Computed values

post-reaction complex for the gas-phase ligand metathesis InHCl2 + AlH3 → InH2Cl + AlH2Cl, spin-zero state
functional: PW6B95-D3(BJ)//ωB97X-D3(BJ)
remark: not checked against measurements
relative enthalpy at 298 K (vs. separated reactants): -193.0 kJ/mol

intermediate of the gas-phase ligand exchange MnCp2 + AlH3 → MnHCp + AlH2Cp, sextet, with both the old and the new bonds
functional: PBE0-D3(BJ)//ωB97X-D3(BJ)
remark: not checked against measurements; a ground state's spin is unsure
relative enthalpy at 298 K (vs. separated reactants): -106.3 kJ/mol

reactant complex of the gas-phase abstraction Ru(MeCp)2 + H → Ru(cyclo[C(CH2)CHCHCHCH])(MeCp) + H2, doublet spin state
functional: ωB97M-V//ωB97X-D3(BJ)
remark: not checked against measurements
relative enthalpy at 298 K (vs. separated reactants): 2.2 kJ/mol

reactant complex of the gas-phase protolysis Ir(acac)(cod) + (CH3)2NNH2 → Ir(CH3N(CH3)NH)(cod) + Hacac, singlet; Hacac: acetylacetone (enol), acac: acetylacetonate, cod: 1,5-cyclooctadiene
functional: r2SCAN-D4//ωB97X-D3(BJ)
remark: not checked against measurements
relative enthalpy at 298 K (vs. separated reactants): -21.2 kJ/mol

reactant-side complex (gas-phase protolysis, WOF4 + CH3SH → WO(CH3S)F3 + HF), spin-zero state
functional: ωB97M-V//ωB97X-D3(BJ)
remark: not checked against measurements
relative enthalpy at 298 K (vs. separated reactants): -63.8 kJ/mol

prereaction complex for the ligand exchange RuF5(g) + Al(CH3)2Cl(g) → RuClF4(g) + Al(CH3)2F(g), on the quartet potential energy surface
functional: PBE0-D3(BJ)//ωB97X-D3(BJ)
remark: not checked against measurements
relative enthalpy at 298 K (vs. separated reactants): -140.3 kJ/mol

the reactant complex of the gas-phase oxidative addition NbHCp2 + N2H4 → NbH(NH2)2Cp2, triplet
functional: ωB97M-V//ωB97X-D3(BJ)
remark: not checked against measurements
relative enthalpy at 298 K (vs. separated reactants): -19.8 kJ/mol

prereaction complex for the ligand exchange WHCl4(g) + BH3(g) → WH2Cl3(g) + BH2Cl(g), doublet spin state
functional: PBE0-D3(BJ)//ωB97X-D3(BJ) (ωB97X-V for some structures)
remark: not checked against measurements; strong spin-orbit coupling is left out
relative enthalpy at 298 K (vs. separated reactants): -120.7 kJ/mol

intermediate species in the vapor-phase ligand exchange of BBr3 with BCl3 producing BBr2Cl and BBrCl2, singlet state, old and new bonds both present
functional: PBE0-D3(BJ)//ωB97X-D3(BJ)
remark: not checked against measurements
relative enthalpy at 298 K (vs. separated reactants): 48.0 kJ/mol

gas-phase pre-insertion complex of CoCl2 and SiCl2 leading to Co(SiCl3)Cl, on the quartet potential energy surface
functional: ωB97M-V//ωB97X-D3(BJ)
remark: not checked against measurements
relative enthalpy at 298 K (vs. separated reactants): -118.0 kJ/mol

product complex (PC) of the gas-phase protolysis reaction Hf(N(CH3)2)4 + CH3OH → Hf(N(CH3)2)3(CH3O) + HN(CH3)2, spin-zero state
functional: r2SCAN-D4//ωB97X-D3(BJ)
remark: not checked against measurements
relative enthalpy at 298 K (vs. separated reactants): -135.9 kJ/mol

intermediate species in the vapor-phase ligand exchange of HfF4 with BCl3 producing HfClF3 and BCl2F, singlet state, old and new bonds both present
functional: PBE0-D3(BJ)//ωB97X-D3(BJ)
remark: not checked against measurements
relative enthalpy at 298 K (vs. separated reactants): -45.9 kJ/mol

pre-reaction complex of the gas-phase protonolysis WOCl4 + HN(CH3)2 → WO(N(CH3)2)Cl3 + HCl, spin-zero state
functional: PW6B95-D3(BJ)//ωB97X-D3(BJ)
remark: not checked against measurements
relative enthalpy at 298 K (vs. separated reactants): -102.1 kJ/mol

WCl5···Si(OSiH3)3 reactant complex on the gas-phase pathway to WCl4 + SiCl(OSiH3)3, triplet; second reactant: a molecular model of an E′ centre, which is a threefold Si with an unpaired electron; surface modeled: silica
functional: PW6B95-D3(BJ)//ωB97X-D3(BJ)
remark: not checked against measurements; strong spin-orbit coupling is left out
relative enthalpy at 298 K (vs. separated reactants): -65.0 kJ/mol

exit-channel complex of the protolysis Nb(CH3O)5(g) + HI(g) → Nb(CH3O)4I(g) + CH3OH(g), spin-zero state
functional: PBE0-D3(BJ)//ωB97X-D3(BJ)
remark: not checked against measurements
relative enthalpy at 298 K (vs. separated reactants): -100.5 kJ/mol

an intermediate of the gas-phase abstraction MoO2Br2 + GeH3 → MoO2Br + GeH3Br, doublet, with both the old and the new bonds, off the path
functional: PBE0-D3(BJ)//ωB97X-D3(BJ)
remark: not checked against measurements
relative enthalpy at 298 K (vs. separated reactants): -61.7 kJ/mol

product complex of the gas-phase protolysis ScCp2Cl + HI → ScCp2I + HCl, spin-zero state
functional: PW6B95-D3(BJ)//ωB97X-D3(BJ)
remark: not checked against measurements
relative enthalpy at 298 K (vs. separated reactants): -43.8 kJ/mol

reactant-side complex (gas-phase protolysis, Nb(OH)F4 + H2O → Nb(OH)2F3 + HF), spin-zero state
functional: PW6B95-D3(BJ)//ωB97X-D3(BJ)
remark: not checked against measurements
relative enthalpy at 298 K (vs. separated reactants): -70.8 kJ/mol

prereaction complex for the ligand exchange TaH3Br2(g) + SiH4(g) → TaH4Br(g) + SiH3Br(g), spin-zero state
functional: ωB97M-V//ωB97X-D3(BJ)
remark: not checked against measurements
relative enthalpy at 298 K (vs. separated reactants): -19.5 kJ/mol

product complex of the gas-phase protolysis Nb((CH3)3CN)(N(CH3)2)3 + (CH3)3CNH2 → Nb((CH3)3CNH)((CH3)3CN)(N(CH3)2)2 + HN(CH3)2, spin-zero state
functional: PBE0-D3(BJ)//ωB97X-D3(BJ)
remark: not checked against measurements
relative enthalpy at 298 K (vs. separated reactants): -26.1 kJ/mol

product complex of the gas-phase silylation Cu(hfac)(cod) + SiH4 → Cu(SiH3)(cod) + Hhfac, singlet; Hhfac: hexafluoroacetylacetone (enol), cod: 1,5-cyclooctadiene, hfac: hexafluoroacetylacetonate
functional: ωB97M-V//ωB97X-D3(BJ)
remark: not checked against measurements
relative enthalpy at 298 K (vs. separated reactants): 98.0 kJ/mol

product complex of the gas-phase protolysis Ir(cod)Cp + N2H4 → Ir(NH2NH)(cod) + CpH, singlet; cod: 1,5-cyclooctadiene
functional: PBE0-D3(BJ)//ωB97X-D3(BJ)
remark: not checked against measurements
relative enthalpy at 298 K (vs. separated reactants): 66.8 kJ/mol

reactant complex of the gas-phase protolysis Cu(hfac)(vtms) + CH3OH → Cu(CH3O)(vtms) + Hhfac, singlet; Hhfac: hexafluoroacetylacetone (enol), hfac: hexafluoroacetylacetonate, vtms: vinyltrimethylsilane, SiC5H12
functional: ωB97M-V//ωB97X-D3(BJ)
remark: not checked against measurements
relative enthalpy at 298 K (vs. separated reactants): -32.7 kJ/mol

reactant complex of the gas-phase abstraction Ru(cymene)(tmm) + CH3 → Ru(cyclo[C(CH(CH2)(CH3))CHCHC(CH3)CHCH])(tmm) + CH4, doublet; cymene: p-cymene, tmm: trimethylenemethane
functional: PBE0-D3(BJ)//ωB97X-D3(BJ)
remark: not checked against measurements
relative enthalpy at 298 K (vs. separated reactants): -4.9 kJ/mol

the reactant complex of the gas-phase protolysis Ta(CH3)(OH)2Cl2 + H2O → Ta(OH)3Cl2 + CH4, singlet
functional: ωB97M-V//ωB97X-D3(BJ)
remark: not checked against measurements
relative enthalpy at 298 K (vs. separated reactants): -56.0 kJ/mol

product complex of the gas-phase abstraction Co(acac)2 + O → Co(CH3C(O)CHC(CH2)O)(acac) + OH, sextet; acac: acetylacetonate
functional: ωB97M-V//ωB97X-D3(BJ)
remark: not checked against measurements
relative enthalpy at 298 K (vs. separated reactants): -152.4 kJ/mol

reactant complex of the gas-phase abstraction Rh(MeCp)(chd) + H → Rh(cyclo[CH2CHCHCHCHCH])(MeCp) + H2, doublet; chd: 1,3-cyclohexadiene
functional: PW6B95-D3(BJ)//ωB97X-D3(BJ)
remark: not checked against measurements
relative enthalpy at 298 K (vs. separated reactants): -106.5 kJ/mol

entrance-channel complex of the protolysis RuF5(g) + (CH3)2NNH2(g) → Ru(CH3N(CH3)NH)F4(g) + HF(g), on the quartet potential energy surface
functional: r2SCAN-D4//ωB97X-D3(BJ)
remark: not checked against measurements; spin-contaminated
relative enthalpy at 298 K (vs. separated reactants): -157.0 kJ/mol

prereaction complex for the ligand exchange MoHCl3(g) + SiH4(g) → MoH2Cl2(g) + SiH3Cl(g), spin multiplicity 3
functional: PW6B95-D3(BJ)//ωB97X-D3(BJ)
remark: not checked against measurements
relative enthalpy at 298 K (vs. separated reactants): -12.3 kJ/mol

the reactant complex of the gas-phase abstraction WH2Cp2 + Br → WHCp2 + HBr, doublet
functional: ωB97M-V//ωB97X-D3(BJ)
remark: not checked against measurements; strong spin-orbit coupling is left out
relative enthalpy at 298 K (vs. separated reactants): -112.0 kJ/mol

the reactant complex of the gas-phase protolysis W(OH)3Cl2 + H2O → W(OH)4Cl + HCl, doublet
functional: r2SCAN-D4//ωB97X-D3(BJ)
remark: not checked against measurements; strong spin-orbit coupling is left out
relative enthalpy at 298 K (vs. separated reactants): -62.0 kJ/mol

entrance-channel complex of the protolysis ScBr3(g) + (CH3)3CNH2(g) → Sc((CH3)3CNH)Br2(g) + HBr(g), spin-zero state
functional: PW6B95-D3(BJ)//ωB97X-D3(BJ)
remark: not checked against measurements
relative enthalpy at 298 K (vs. separated reactants): -172.2 kJ/mol